Simulation summary

At the MS1 level, phosphorus replacing carbon in scandium zirconium aluminum carbide Sc2ZrAlC (space group P4/mmm, no. 123) (substituted fraction x = 1/6) (remark: doubtful: it includes the strain energy of another functional's geometry) shows a ΔE_sub of 0.4 eV.

At the optB88-vdW level, palladium replacing copper in chalcopyrite copper aluminum diselenide (substituted fraction x = 1/16) (remark: doubtful: it includes the strain energy of another functional's geometry) shows a ΔE_sub of 1.0 eV.

According to LDA, Br substituting for Te in Zr3Te2 (space group I4/mmm) (1 in 10) (remark: doubtful: it includes the strain energy of another functional's geometry) has a ΔE_sub of -0.4 eV.

According to PBEsol, Al substituting for Ge in MgYGe (space group I4/mmm) (1 in 10) has a ΔE_sub of 1.5 eV.

At the r²SCAN+SOC level, Al substituting for Pt in PtCoO2 (space group R-3m) (1 in 7) shows a ΔE_sub of -2.8 eV.

At the r²SCAN level, aluminum replacing germanium (4-fold site) in yttrium cobalt gallium germanide Y2Co4GaGe3 (space group C222, no. 21) (substituted fraction x = 1/9) shows a ΔE_sub of 0.1 eV.

According to r²SCAN, cadmium replacing gallium in intermetallic LaAuGa2Al4 (space group P4/mmm, no. 123) (substituted fraction x = 1/8) has a ΔE_sub of 0.6 eV.

According to SCAN+rVV10, Zn substituting for Al (site 4 of 6) in Al3As2Sb (space group P1) (1 in 12) (remark: doubtful: it includes the strain energy of another functional's geometry) has a ΔE_sub of 1.0 eV.